First-principles data

According to RPBE on r²SCAN+rVV10 geometries, a TiN(001)/P4mm-KNbO₃(001)/TiN(001) capacitor under short-circuit boundary conditions (17 cation planes thick, ending in KO, rock-salt TiN strained to fit the film, abrupt single-domain model, polarity named as it started) (remark: the same calculation in HSE06 missed its lab check; the electrode is strained by up to 6.0%; the film lost most of its polarization as it relaxed; carriers spilled into the film in r2SCAN+rVV10, so barriers and fields reflect a pinned band edge, not the interface; rough, as the potential in the film isn't linear) has a conduction-band offset from the electrode Fermi level (P away from the interface) of -0.50 eV, an EC − EF at the interface that the polarisation points towards of -0.49 eV, a Schottky barrier for holes ΦBp (P away from the contact) of 2.11 eV and a hole barrier Φh at the interface with positive bound polarization charge of 2.09 eV. At the PBEsol on r²SCAN+rVV10 geometries level, a wurtzite Al₀.₆₇Sc₀.₃₃N(0001) thin-film capacitor with its top and bottom V(001) electrodes shorted together (8 cation planes thick, ordered alloy with zigzag chains of the rarer cation, bcc V strained to fit the film, single domain) (remark: the same calculation in HSE06 missed its lab check; the electrode is strained by up to 5.4%; an interface reacted; a band edge is near the Fermi level in r2SCAN+rVV10, so carriers may spill into the film) shows a conduction-band offset from the electrode Fermi level (P away from the interface) of 0.82 eV, an EC − EF at the interface that the polarisation points towards of 0.09 eV, a Schottky barrier for holes ΦBp (P away from the contact) of 1.81 eV and a hole barrier Φh at the interface with positive bound polarization charge of 2.54 eV. At the LDA on r²SCAN+rVV10 geometries level, a hexagonal wurtzite ZnO(0001) slab between the Nb-terminated (111) surfaces of two NbN electrodes shorted together (8 cation planes across the film, misfit taken up by straining the rock-salt NbN, single-domain configuration) (remark: the same calculation in HSE06 missed its lab check; an interface reacted; carriers spilled into the film in r2SCAN+rVV10, so barriers and fields reflect a pinned band edge, not the interface) shows a conduction-band offset from the electrode Fermi level (P away from the interface) of -1.02 eV, an EC − EF at the interface that the polarisation points towards of -0.31 eV, a Schottky barrier for holes ΦBp (P away from the contact) of 1.78 eV and a hole barrier Φh at the interface with positive bound polarization charge of 1.06 eV. At the PBEsol on r²SCAN+rVV10 geometries level, a shorted capacitor of polar (Pca21) Hf0.5Zr0.5O2 (111) between Ru(0001) electrodes (6 cation planes thick, ordered alloy, at -2% biaxial strain, hcp Ru strained to fit the film, abrupt single-domain model, polarization counted from cubic fluorite) (remark: the same calculation in HSE06 missed its lab check) shows a conduction-band offset from the electrode Fermi level (P away from the interface) of 1.54 eV, an EC − EF at the interface that the polarisation points towards of 1.75 eV, a Schottky barrier for holes ΦBp (P away from the contact) of 2.52 eV and a hole barrier Φh at the interface with positive bound polarization charge of 2.32 eV. According to PBEsol on r²SCAN+rVV10 geometries, a short-circuited W(110)/Hf₀.₅Zr₀.₅O₂(001)/W(110) capacitor with a polar Pca2_1 film (8 cation layers thick, ordered alloy, bcc W strained to match the film, abrupt single-domain model, polarization referenced to cubic fluorite, top interface with all outermost cations replaced by Y and 1/2 O removed per outermost cation, polarization pointing away from that interface) (remark: the same calculation in HSE06 missed its lab check) has a conduction-band offset from the electrode Fermi level (P away from the interface) of 2.28 eV, an EC − EF at the interface that the polarisation points towards of 1.66 eV, a Schottky barrier for holes ΦBp (P away from the contact) of 1.76 eV and a hole barrier Φh at the interface with positive bound polarization charge of 2.39 eV. At the HSE06 band edges on the r²SCAN+rVV10 line-up level, ferroelectric orthorhombic (Pca2_1) Hf₀.₅Zr₀.₅O₂(111) sandwiched between short-circuited Mo(111) electrodes (single-domain cation-ordered film of 6 cation layers, sharp interfaces, bcc Mo electrodes strained to the film lattice, P relative to cubic fluorite) (remark: this method missed its lab check; the electrode is strained by up to 7.2%) shows a conduction-band offset from the electrode Fermi level (P away from the interface) of 1.31 eV, an EC − EF at the interface that the polarisation points towards of 1.63 eV, a Schottky barrier for holes ΦBp (P away from the contact) of 4.45 eV and a hole barrier Φh at the interface with positive bound polarization charge of 4.14 eV. According to r²SCAN+rVV10, a ferroelectric o-phase (Pca21) Hf₀.₅Zr₀.₅O₂ (001) layer between two grounded Ti-terminated TiN (111) contacts (cation-ordered alloy, 8 cation planes thick, rocksalt TiN coherently strained to the film, sharp interfaces, no domain walls, P with respect to cubic fluorite, oxygen excess of 1/6 per outermost cation at the upper interface, P toward that interface) (remark: the same calculation in HSE06 missed its lab check; sensitive to spin) has a conduction-band offset from the electrode Fermi level (P away from the interface) of 0.87 eV, an EC − EF at the interface that the polarisation points towards of 0.85 eV, a Schottky barrier for holes ΦBp (P away from the contact) of 3.72 eV and a hole barrier Φh at the interface with positive bound polarization charge of 3.75 eV. At the spin-polarized r²SCAN+rVV10 on geometries relaxed without spin level, a shorted capacitor of tetragonal (P4mm) PbTiO3 (001) between SrO-ended SrRuO3(001) electrodes (17 cation planes thick, ending in TiO2, at -3% biaxial strain, cubic perovskite SrRuO3 strained to fit the film, abrupt single-domain model) (remark: the same calculation in HSE06 missed its lab check; sensitive to spin; carriers spilled into the film in r2SCAN+rVV10, so barriers and fields reflect a pinned band edge, not the interface) shows a conduction-band offset from the electrode Fermi level (P away from the interface) of 1.89 eV, an EC − EF at the interface that the polarisation points towards of -0.50 eV, a Schottky barrier for holes ΦBp (P away from the contact) of 0.13 eV and a hole barrier Φh at the interface with positive bound polarization charge of 2.53 eV. According to HSE06 band edges on the r²SCAN+rVV10 line-up, a hexagonal wurtzite AlN(0001) slab between the Ti-terminated (111) surfaces of two TiN electrodes shorted together (MFM stack with abrupt interfaces, single-domain FE of 10 cation layers, rock-salt-phase TiN strained to the FE lattice) (remark: this method missed its lab check; sensitive to spin) has a conduction-band offset from the electrode Fermi level (P away from the interface) of 2.20 eV, an EC − EF at the interface that the polarisation points towards of 2.61 eV, a Schottky barrier for holes ΦBp (P away from the contact) of 3.48 eV and a hole barrier Φh at the interface with positive bound polarization charge of 3.07 eV. According to RPBE on r²SCAN+rVV10 geometries, a wurtzite GaN(0001) capacitor with Ti-terminated TiB₂(0001) electrodes under short-circuit boundary conditions (8 cation layers thick, AlB₂-type TiB₂ strained to match the film, abrupt interfaces, single domain) (remark: the same calculation in HSE06 missed its lab check; the electrode is strained by up to 5.2%; carriers spilled into the film in r2SCAN+rVV10, so barriers and fields reflect a pinned band edge, not the interface; in GaN, electron barriers came out too high and hole barriers too low) has a conduction-band offset from the electrode Fermi level (P away from the interface) of -0.14 eV, an EC − EF at the interface that the polarisation points towards of 0.76 eV, a Schottky barrier for holes ΦBp (P away from the contact) of 2.14 eV and a hole barrier Φh at the interface with positive bound polarization charge of 1.24 eV. According to PBEsol in Quantum ESPRESSO on r²SCAN+rVV10 geometries, a ferroelectric o-phase (Pca21) Hf₀.₅Zr₀.₅O₂ (001) layer between two grounded W-terminated WN (0001) contacts (single-domain ordered-alloy film of 8 cation layers, abrupt interfaces, NiAs-type WN coherently strained to the film, cubic fluorite as the polarization reference) (remark: the same calculation in HSE06 missed its lab check; the electrode is strained by up to 7.2%) has a conduction-band offset from the electrode Fermi level (P away from the interface) of 1.87 eV, an EC − EF at the interface that the polarisation points towards of 1.81 eV, a Schottky barrier for holes ΦBp (P away from the contact) of 2.20 eV and a hole barrier Φh at the interface with positive bound polarization charge of 2.26 eV. According to PBEsol with a finer k-mesh on r²SCAN+rVV10 geometries, a ferroelectric o-phase (Pca21) ZrO₂ (001) layer between two grounded W-terminated WN (0001) contacts (single-domain slab with 8 cation planes, WN in the NiAs structure strained to fit it, atomically abrupt interfaces, polarization measured from the cubic fluorite structure) (remark: the same calculation in HSE06 missed its lab check; the electrode is strained by up to 6.8%) has a conduction-band offset from the electrode Fermi level (P away from the interface) of 1.69 eV, an EC − EF at the interface that the polarisation points towards of 1.65 eV, a Schottky barrier for holes ΦBp (P away from the contact) of 2.18 eV and a hole barrier Φh at the interface with positive bound polarization charge of 2.22 eV.